Simulation summary

Q: What does PBE0-D3(BJ)/SMD//B3LYP-D4 give for the aqueous cleavage of the Zr-O bond of Zr(OH)3-OZr(OH)3 (a cluster model of ZrO2) by HCl (3 further explicit waters, etchant at 1 mol/L, its parts already together, a path on which the metal first binds the new group) (remark: this method missed its lab check; the change with temperature is unreliable; the metal has fewer neighbors than in many solids, so may react far more easily than its film; the metal may hold too few waters; ωB97M-V's barriers on metals are below measured ones; forms with a further bridge, which can be much lower, were left out)?
A: The log10 k (Eyring, per bond, k in s⁻¹, 80 °C, 1 M preassociated etchant) is 6.7.

Q: What does r2SCAN-D4/SMD//B3LYP-D4 give for H3O⁺-assisted cleavage of the Si–O bond by H3PO4 in water for the Si(OSiH3)F2-OSiH3 cluster model of SiO2 (3 more waters included explicitly, 1 mol dm⁻³ etchant with its components already associated, proceeds associatively) (remark: this method missed its lab check; the change with temperature is unreliable)?
A: The log10 k (Eyring, per bond, k in s⁻¹, 80 °C, 1 M preassociated etchant) is 2.2 and the log10 k (Eyring, per bond, k in s⁻¹, 160 °C, 1 M preassociated etchant) is 2.3.

Q: What does r2SCAN-D4/SMD//B3LYP-D4 give for the aqueous cleavage of the Si-Si bond of Si(NH2)3-SiH3 (a cluster model of silicon-rich nitride) by HF (1 M etchant, 3 more waters treated explicitly, associative channel) (remark: this method missed its lab check; the change with temperature is unreliable; probably overstates the barrier, as another protonated group would leave first)?
A: The log₁₀(k_TST/s⁻¹) per bond (80 °C, [etchant] = 1 M) is 2.9.

Task: estimate the r2SCAN-D4/SMD//B3LYP-D4 result for the aqueous cleavage of the Si-Si bond of SiF-Si under the dimer of a nine-atom cage cut from Si(100) and capped with H (a cluster model of silicon) by F⁻ (1 M etchant, 3 more waters treated explicitly, associative channel) (remark: this method missed its lab check; the change with temperature is unreliable; rough, as its top isn't a saddle).
Answer: log₁₀(k_TST/s⁻¹) per bond (80 °C, [etchant] = 1 M) 1.7

Q: What does ωB97M-V/C-PCM//B3LYP-D4 give for the aqueous cleavage of the Si-H bond of Si(OSiH3)(SiH3)(OH)-H (a cluster model of silicon with oxygen) by OH⁻ (3 further explicit waters, etchant at 1 mol/L, associative path) (remark: this method missed its lab check; the change with temperature is unreliable)?
A: The log₁₀(k_TST/s⁻¹) per bond (80 °C, [etchant] = 1 M) is 6.9.

Q: What does LC-ωPBE-D3(BJ)/SMD//B3LYP-D4 give for Si–Si bond cleavage by aqueous OH⁻ at the (100)-like SiHF-Si edge site of the H-terminated Si10 cage cluster (1 M etchant, 3 more waters treated explicitly, associative channel) (remark: this method missed its lab check; the change with temperature is unreliable; rough, as its top isn't a saddle)?
A: The log₁₀(k_TST/s⁻¹) per bond (80 °C, [etchant] = 1 M) is 4.8.

Task: estimate the LC-ωPBE-D3(BJ)/SMD//B3LYP-D4 result for the aqueous cleavage of the Ti-N bond of Ti(NH2)3-NHTi(NH2)3 (a cluster model of a nitrogen-rich nitride of Ti) by HF2⁻ (3 added explicit waters, c(etchant) = 1 mol/L, via initial addition of the new group to the metal) (remark: this method missed its lab check; the change with temperature is unreliable; the metal has fewer neighbors than in many solids, so may react far more easily than its film; the metal may hold too few waters; ωB97M-V's barriers on metals are below measured ones; forms with a further bridge, which can be much lower, were left out).
Answer: log₁₀(k_TST/s⁻¹) per bond (80 °C, [etchant] = 1 M) 4.9

Q: What does PBE0-D3(BJ)/SMD//B3LYP-D4 give for OH⁻-induced splitting of GeH3-SiH3 (SiGe model cluster) at its Ge–Si bond under aqueous conditions (direct reaction in 1 M etchant without forming an adduct, 3 extra explicit solvent waters) (remark: this method missed its lab check; the change with temperature is unreliable; ωB97M-V's barriers for Ge and SiGe are far above those from measured etch rates)?
A: The log₁₀(k_TST/s⁻¹) per bond (80 °C, [etchant] = 1 M) is -5.2.

Q: What does PBE0-D3(BJ)/SMD//B3LYP-D4 give for the Si(NH2)2(OH)-N(SiH3)2 + H2O reaction in aqueous solution (Si–N cleavage, silicon nitride cluster model) (3 additional explicit water molecules, pure water, associative mechanism) (remark: this method missed its lab check; the change with temperature is unreliable; probably overstates the barrier, as another protonated group would leave first; ωB97M-V's Si-N barriers are far below those from measured etch rates)?
A: The lg(k/s⁻¹) per bond from Eyring theory in pure H2O at 80 °C is 1.7 and the lg(k/s⁻¹) per bond from Eyring theory in pure H2O at 160 °C is 3.4.

Task: estimate the PBE0-D3(BJ)/SMD//B3LYP-D4 result for Si-O bond breaking by HF(aq) together with H3O⁺(aq) in a cluster model of HSQ (SiH(OH)2-OSiH3) (3 more waters included explicitly, 1 mol dm⁻³ etchant with its components already associated, proceeds associatively) (remark: this method missed its lab check; the change with temperature is unreliable).
Answer: log10 k (Eyring, per bond, k in s⁻¹, 80 °C, 1 M preassociated etchant) 2.1

Task: estimate the r2SCAN-D4/SMD//B3LYP-D4 result for aqueous F⁻ attack on cluster-modeled low-k organosilicate (SiF3-CH3) with Si-C bond rupture (1 M etchant, 3 more waters treated explicitly, associative channel) (remark: this method missed its lab check; the change with temperature is unreliable).
Answer: log₁₀(k_TST/s⁻¹) per bond (80 °C, [etchant] = 1 M) -4.8

Task: estimate the ωB97M-V/C-PCM//B3LYP-D4 result for the aqueous cleavage of the Si-N bond of SiF3-NHSiH3 (a cluster model of silicon nitride) by H2PO4⁻ (3 further explicit waters, etchant at 1 mol/L, associative path) (remark: this method missed its lab check; the change with temperature is unreliable; ωB97M-V's Si-N barriers are far below those from measured etch rates).
Answer: log₁₀(k_TST/s⁻¹) per bond (80 °C, [etchant] = 1 M) 5.5 and log₁₀(k_TST/s⁻¹) per bond (160 °C, [etchant] = 1 M) 6.8

Q: What does r2SCAN-D4/SMD//B3LYP-D4 give for the aqueous oxidation of the Si-H bond of Si(SiH3)3-H (a cluster model of silicon) by ClO⁻ (3 further explicit waters, etchant at 1 mol/L, multistep oxidation) (remark: this method missed its lab check; the change with temperature is unreliable)?
A: The log₁₀(k_TST/s⁻¹) per bond (80 °C, [etchant] = 1 M) is 2.5.

Q: What does DLPNO-CCSD(T)/CBS//B3LYP-D4 plus ωB97M-V/SMD solvation give for H3O⁺-assisted cleavage of the Si–O bond by HF in water for the Si(OSiH3)2F-OSiH3 cluster model of SiO2 (3 more waters included explicitly, 1 mol dm⁻³ etchant with its components already associated, proceeds associatively) (remark: this method missed its lab check; the change with temperature is unreliable)?
A: The log10 k (Eyring, per bond, k in s⁻¹, 80 °C, 1 M preassociated etchant) is -0.2.

Task: estimate the LC-ωPBE-D3(BJ)/SMD//B3LYP-D4 result for NH3-assisted hydrolysis of the Sn–O bond in the SnO2 cluster model Sn(OH)3-OSn(OH)3 in aqueous solution (3 additional explicit water molecules, 1 M etchant, hydrolysis) (remark: this method missed its lab check; the change with temperature is unreliable; the metal has fewer neighbors than in many solids, so may react far more easily than its film; the metal may hold too few waters; ωB97M-V's barriers on metals are below measured ones; forms with a further bridge, which can be much lower, were left out).
Answer: log₁₀(k_TST/s⁻¹) per bond (80 °C, [etchant] = 1 M) 6.7

Q: What does r2SCAN-D4/SMD//B3LYP-D4 give for the aqueous cleavage of the B-F bond of [B(OH)3-F]⁻ by water (3 further explicit waters, in pure water, dissociative path) (remark: this method missed its lab check; the change with temperature is unreliable)?
A: The lg(k/s⁻¹) per bond from Eyring theory in pure H2O at 80 °C is 7.1 and the lg(k/s⁻¹) per bond from Eyring theory in pure H2O at 160 °C is 6.6.

Task: estimate the ωB97M-V/C-PCM//B3LYP-D4 result for Ge–Ge bond scission by OH⁻ in water for the germanium model cluster GeH(OH)2–GeH3 (1 M etchant, 3 more waters treated explicitly, associative channel) (remark: this method missed its lab check; the change with temperature is unreliable; ωB97M-V's barriers for Ge and SiGe are far above those from measured etch rates).
Answer: log₁₀(k_TST/s⁻¹) per bond (80 °C, [etchant] = 1 M) 2.3

Q: What does LC-ωPBE-D3(BJ)/SMD//B3LYP-D4 give for the aqueous cleavage of the Si-O bond of Si(CH3)(OH)2-OSiH3 (a cluster model of a low-k organosilicate) by water (helped by F⁻) (1 M etchant, 3 more waters treated explicitly, associative channel) (remark: this method missed its lab check; the change with temperature is unreliable; a lower path may exist)?
A: The log₁₀(k_TST/s⁻¹) per bond (80 °C, [etchant] = 1 M) is -4.5.

Task: estimate the PBE0-D3(BJ)/SMD//B3LYP-D4 result for the aqueous cleavage of the Ga-O bond of Ga(OH)2(H2O)-OGa(OH)2(H2O) (a cluster model of Ga2O3) by oxalic acid (3 further explicit waters, etchant at 1 mol/L, a path on which the metal first binds the new group) (remark: this method missed its lab check; the change with temperature is unreliable; the metal has fewer neighbors than in many solids, so may react far more easily than its film; the metal may hold too few waters; ωB97M-V's barriers on metals are below measured ones; forms with a further bridge, which can be much lower, were left out).
Answer: log₁₀(k_TST/s⁻¹) per bond (80 °C, [etchant] = 1 M) 5.1

Q: What does ωB97M-V/C-PCM//B3LYP-D4 give for the aqueous cleavage of the Si-O bond of SiF3-OSi(OH)F2 (a cluster model of SiO2) by H3PO4 (3 further explicit waters, etchant at 1 mol/L, associative path) (remark: this method missed its lab check; the change with temperature is unreliable)?
A: The log₁₀(k_TST/s⁻¹) per bond (80 °C, [etchant] = 1 M) is 4.4 and the log₁₀(k_TST/s⁻¹) per bond (160 °C, [etchant] = 1 M) is 3.8.

Q: What does ωB97M-V/C-PCM//B3LYP-D4 give for Sn-N scission by OH⁻ at an oxidized Sn nitride surface (aqueous, cluster model Sn(OH)3-NHSn(OH)3) (3 additional explicit water molecules, 1 M etchant, hydrolysis) (remark: this method missed its lab check; the change with temperature is unreliable; the metal has fewer neighbors than in many solids, so may react far more easily than its film; the metal may hold too few waters; ωB97M-V's barriers on metals are below measured ones; forms with a further bridge, which can be much lower, were left out)?
A: The log₁₀(k_TST/s⁻¹) per bond (80 °C, [etchant] = 1 M) is 4.8.

Q: What does ωB97M-V/C-PCM//B3LYP-D4 give for the aqueous cleavage of the Hf-O bond of Hf(OH)3-OY(OH)2(H2O) (a cluster model of doped or mixed HfO2) by HF2⁻ (3 added explicit waters, c(etchant) = 1 mol/L, via initial addition of the new group to the metal) (remark: this method missed its lab check; the change with temperature is unreliable; rough, as its top isn't a saddle; the metal has fewer neighbors than in many solids, so may react far more easily than its film; the metal may hold too few waters; ωB97M-V's barriers on metals are below measured ones; forms with a further bridge, which can be much lower, were left out)?
A: The log₁₀(k_TST/s⁻¹) per bond (80 °C, [etchant] = 1 M) is 3.2.

Q: What does PBE0-D3(BJ)/SMD//B3LYP-D4 give for the OH⁻-induced splitting of the Si–Si linkage in Si(SiH3)(OH)2-SiH3 (a molecular model of silicon) in water with N(CH3)4⁺ present (3 more waters included explicitly, 1 mol dm⁻³ etchant with its components already associated, proceeds associatively) (remark: this method missed its lab check; the change with temperature is unreliable)?
A: The log10 k (Eyring, per bond, k in s⁻¹, 80 °C, 1 M preassociated etchant) is 3.7.

Task: estimate the PBE0-D3(BJ)/SMD//B3LYP-D4 result for the aqueous cleavage of the Si-H bond of Si-H at a corner of a ten-atom cage cut from silicon and capped with H, as on a (111) face (a cluster model of silicon) by HF (direct reaction in 1 M etchant without forming an adduct, 3 extra explicit solvent waters) (remark: this method missed its lab check; the change with temperature is unreliable).
Answer: log₁₀(k_TST/s⁻¹) per bond (80 °C, [etchant] = 1 M) -6.1

Task: estimate the PBE0-D3(BJ)/SMD//B3LYP-D4 result for the Si-N bond-breaking reaction between the SiON model cluster Si(OSiH3)2(NH2)-NHSiH3 and water in aqueous solution (3 additional explicit water molecules, pure water, associative mechanism) (remark: this method missed its lab check; the change with temperature is unreliable; ωB97M-V's Si-N barriers are far below those from measured etch rates).
Answer: lg(k/s⁻¹) per bond from Eyring theory in pure H2O at 80 °C -0.4 and lg(k/s⁻¹) per bond from Eyring theory in pure H2O at 160 °C 0.0

Task: estimate the r2SCAN-D4/SMD//B3LYP-D4 result for OH⁻-induced splitting of In(OH)F(H2O)-NHIn(OH)2(H2O) (InN model cluster) at its In–N bond under aqueous conditions (3 additional explicit water molecules, 1 M etchant, hydrolysis) (remark: this method missed its lab check; the change with temperature is unreliable; the metal has fewer neighbors than in many solids, so may react far more easily than its film; the metal may hold too few waters; ωB97M-V's barriers on metals are below measured ones; forms with a further bridge, which can be much lower, were left out).
Answer: log₁₀(k_TST/s⁻¹) per bond (80 °C, [etchant] = 1 M) 4.8

Q: What does DLPNO-CCSD(T)/CBS//B3LYP-D4 plus ωB97M-V/SMD solvation give for neutral hydrolysis of the Si–C bond of the SiC or SiCO model cluster Si(OH)3-CH2SiH3 in water (no further explicit waters, etchant at 1 mol/L, direct path with no adduct) (remark: this method missed its lab check; the change with temperature is unreliable)?
A: The lg(k/s⁻¹) per bond from Eyring theory in pure H2O at 80 °C is -19.7 and the lg(k/s⁻¹) per bond from Eyring theory in pure H2O at 160 °C is -14.6.

Task: estimate the r2SCAN-D4/SMD//B3LYP-D4 result for the aqueous cleavage of the Si-O bond of Si(CH3)-O at a corner of the cage Si4O6, whose other corners bear H (a cluster model of a low-k organosilicate) by acid hydrolysis with H3O⁺ (direct reaction in 1 M etchant without forming an adduct, 3 extra explicit solvent waters) (remark: this method missed its lab check; the change with temperature is unreliable; probably too high, as the hydronium must stay beside the bond).
Answer: log₁₀(k_TST/s⁻¹) per bond (80 °C, [etchant] = 1 M) 0.5 and log₁₀(k_TST/s⁻¹) per bond (160 °C, [etchant] = 1 M) 1.2

Q: What does DLPNO-CCSD(T)/CBS//B3LYP-D4 plus ωB97M-V/SMD solvation give for the aqueous cleavage of the Si-Si bond of Si(SiH3)(CH3)(OH)-SiH3 (a cluster model of silicon with carbon) by OH⁻ (1 M etchant, 3 more waters treated explicitly, associative channel) (remark: this method missed its lab check; the change with temperature is unreliable; B3LYP-D4 and ωB97M-V disagree, so the saddle may be misplaced)?
A: The log₁₀(k_TST/s⁻¹) per bond (80 °C, [etchant] = 1 M) is 3.7.

Q: What does PBE0-D3(BJ)/SMD//B3LYP-D4 give for the aqueous cleavage of the Si-O bond of Si(OH)3-OZr(OH)3 (a cluster model of a silicate of Zr) by water (helped by H3PO4) (3 further explicit waters, etchant at 1 mol/L, associative path) (remark: this method missed its lab check; the change with temperature is unreliable; the metal has fewer neighbors than in many solids, so may react far more easily than its film; the metal may hold too few waters; forms with a further bridge, which can be much lower, were left out)?
A: The log₁₀(k_TST/s⁻¹) per bond (80 °C, [etchant] = 1 M) is -0.5 and the log₁₀(k_TST/s⁻¹) per bond (160 °C, [etchant] = 1 M) is 1.7.

Q: What does LC-ωPBE-D3(BJ)/SMD//B3LYP-D4 give for H2F3⁻-induced splitting of Si(OH)3-OSi(OH)3 (SiO2 model cluster) at its Si–O bond under aqueous conditions (1 M etchant, 3 more waters treated explicitly, associative channel) (remark: this method missed its lab check; the change with temperature is unreliable)?
A: The log₁₀(k_TST/s⁻¹) per bond (80 °C, [etchant] = 1 M) is 5.0.

Q: What does DLPNO-CCSD(T)/CBS//B3LYP-D4 plus ωB97M-V/SMD solvation give for the aqueous cleavage of the Si-C bond of SiF3-CH3 (a cluster model of a low-k organosilicate) by water (3 further explicit waters, in pure water, associative path) (remark: this method missed its lab check; the change with temperature is unreliable)?
A: The lg(k/s⁻¹) per bond from Eyring theory in pure H2O at 80 °C is -13.1 and the lg(k/s⁻¹) per bond from Eyring theory in pure H2O at 160 °C is -9.9.